With HSE06, we obtain for a substitutional platinum impurity next to a substitutional tin impurity in diamond cubic Si (net spin 0 μB at charge +2 and 1 μB at charge +1) (remark: from an extrapolated curve; such barriers missed their lab check, and real ones can be far lower) a classical capture barrier from the configuration-coordinate curves (electron capture at charge +2) of 1.73 eV.

Calculations on a substitutional mercury impurity at the zirconium site in monoclinic ZrO2 (net spin 0 μB at charge +2 and 1 μB at charge +1) with r2SCAN (remark: from an extrapolated curve; such barriers missed their lab check, and real ones can be far lower) yield a classical capture barrier from the configuration-coordinate curves (electron capture at charge +2) of 2.29 eV.

Calculations on a missing hafnium atom in m-HfO2 (net spin 1 μB at charge -1 and 0 μB at charge -2, in a metastable form at charge -2) with HISS (remark: one charge is never the lowest (negative U); one vibration describes it poorly; such barriers missed their lab check, and real ones can be far lower) yield a classical capture barrier from the configuration-coordinate curves (electron capture at charge -1) of 0.74 eV and a Marcus capture barrier (electron capture at charge -1) of 0.31 eV.

With DD-r2SCAN, we obtain for a substitutional manganese impurity at the gallium site next to a missing gallium atom in wurtzite GaN in No. 186 (net spin 1 μB at charge +2 and 2 μB at charge +1) (remark: the spin is unsure; may be a broken-symmetry spin state; from an extrapolated curve; such barriers missed their lab check, and real ones can be far lower) a classical capture barrier from the configuration-coordinate curves (electron capture at charge +2) of 2.05 eV.

With DD-r2SCAN, we obtain for a substitutional lithium impurity at the gallium site in monoclinic Ga2O3 (on the Ga site with 6 O neighbours at a mean 2.00 Å, net spin 1 μB at charge -1 and 0 μB at charge -2, in a metastable form at charge -1) (remark: the carrier changes its orbital on the way; the host also self-traps holes; from an extrapolated curve; such barriers missed their lab check, and real ones can be far lower) a classical capture barrier from the configuration-coordinate curves (hole capture at charge -2) of 0.22 eV.

With DD-r2SCAN, we obtain for a missing zinc atom in B4 ZnO (net spin 1 μB at charge -1 and 0 μB at charge -2) (remark: the carrier changes its orbital on the way; from an extrapolated curve; such barriers missed their lab check, and real ones can be far lower) a classical capture barrier from the configuration-coordinate curves (hole capture at charge -2) of 0.27 eV.

With HSE06, we obtain for interstitial cobalt in zinc-blende SiGe in No. 216 (an ordered alloy, net spin 2 μB at charge +1 and 3 μB at charge 0) (remark: such barriers missed their lab check, and real ones can be far lower) a classical capture barrier from the configuration-coordinate curves (electron capture at charge +1) of 0.17 eV and a Marcus capture barrier (electron capture at charge +1) of 0.12 eV.

Calculations on a vacancy of O next to interstitial H in InGaZnO4 in P2/m (with its cations ordered, on the O site with 1 Ga + 3 In neighbours at a mean 2.15 Å, net spin 0 μB at charge +3 and 1 μB at charge +2, in a metastable form at charge +2) with HSE06 (remark: one charge is never the lowest (negative U); the pair isn't bound at some charges; an unsure charge correction; from an extrapolated curve; such barriers missed their lab check, and real ones can be far lower) yield a classical capture barrier from the configuration-coordinate curves (electron capture at charge +3) of 0.03 eV, a Marcus capture barrier (electron capture at charge +3) of 0.05 eV and a Marcus capture barrier (hole capture at charge +2) of 1.03 eV.

Calculations on a missing hafnium atom in hafnon (HfSiO4) (net spin 0 μB at charge 0 and 1 μB at charge -1) with r2SCAN (remark: one charge is never the lowest (negative U); the carrier changes its orbital on the way; one vibration describes it poorly; from an extrapolated curve; such barriers missed their lab check, and real ones can be far lower) yield a classical capture barrier from the configuration-coordinate curves (hole capture at charge -1) of 0.10 eV.

With HSE06, we obtain for interstitial Ta in 4H-SiC in P63mc (net spin 1 μB at charge +4 and 0 μB at charge +3) (remark: the same atoms are lower as another defect; an unsure charge correction; such barriers missed their lab check, and real ones can be far lower) a classical capture barrier from the configuration-coordinate curves (hole capture at charge +3) of 0.02 eV and a Marcus capture barrier (hole capture at charge +3) of 0.02 eV.

With r2SCAN, we obtain for interstitial rhodium in β-Si3N4 (net spin 1 μB at charge 0 and 0 μB at charge -1) (remark: the carrier changes its orbital on the way; such barriers missed their lab check, and real ones can be far lower) a classical capture barrier from the configuration-coordinate curves (electron capture at charge 0) of 0.26 eV, a Marcus capture barrier (electron capture at charge 0) of 0.14 eV and a Marcus capture barrier (hole capture at charge -1) of 0.87 eV.

Calculations on a substitutional yttrium impurity at the silicon site in α-quartz SiO2 (net spin 1 μB at charge 0 and 0 μB at charge -1) with r2SCAN (remark: it has rearranged away from the named sites; from an extrapolated curve; such barriers missed their lab check, and real ones can be far lower) yield a classical capture barrier from the configuration-coordinate curves (hole capture at charge -1) of 0.08 eV.

With r2SCAN, we obtain for a substitutional nickel impurity in diamond-cubic Ge in No. 227 (net spin 2 μB at charge 0 and 1 μB at charge -1) (remark: the spin is unsure; the carrier changes its orbital on the way; from an extrapolated curve; such barriers missed their lab check, and real ones can be far lower) a classical capture barrier from the configuration-coordinate curves (hole capture at charge -1) of 0.10 eV.

Calculations on interstitial iridium in corundum (Al2O3) (net spin 1 μB at charge +2 and 0 μB at charge +1) with HISS (remark: from an extrapolated curve; such barriers missed their lab check, and real ones can be far lower) yield a classical capture barrier from the configuration-coordinate curves (hole capture at charge +1) of 1.94 eV.

With HISS, we obtain for Pt on Hf's site in HfZrO4 in Pc (net spin 0 μB at charge 0 and 1 μB at charge -1) (remark: the host also self-traps holes; such barriers missed their lab check, and real ones can be far lower) a classical capture barrier from the configuration-coordinate curves (hole capture at charge -1) of 0.97 eV and a Marcus capture barrier (hole capture at charge -1) of 0.29 eV.

Calculations on Si on N's site in wurtzite AlN in P63mc (net spin 2 μB at charge +1 and 1 μB at charge 0) with HISS (remark: the carrier changes its orbital on the way; from an extrapolated curve; such barriers missed their lab check, and real ones can be far lower) yield a classical capture barrier from the configuration-coordinate curves (hole capture at charge 0) of 1.48 eV.

With DD-r2SCAN, we obtain for a missing indium atom in zinc-blende InP in No. 216 (net spin 1 μB at charge -2 and 0 μB at charge -3) (remark: the carrier changes its orbital on the way; such barriers missed their lab check, and real ones can be far lower) a classical capture barrier from the configuration-coordinate curves (electron capture at charge -2) of 0.00 eV, a Marcus capture barrier (electron capture at charge -2) of 0.02 eV and a Marcus capture barrier (hole capture at charge -3) of 0.31 eV.

With HSE06, we obtain for a substitutional zinc impurity at the lanthanum site in hexagonal La2O3 (net spin 1 μB at charge 0 and 0 μB at charge -1) (remark: the same atoms are lower as another defect; the host also self-traps holes; from an extrapolated curve; such barriers missed their lab check, and real ones can be far lower) a classical capture barrier from the configuration-coordinate curves (hole capture at charge -1) of 0.01 eV and a Marcus capture barrier (hole capture at charge -1) of 0.02 eV.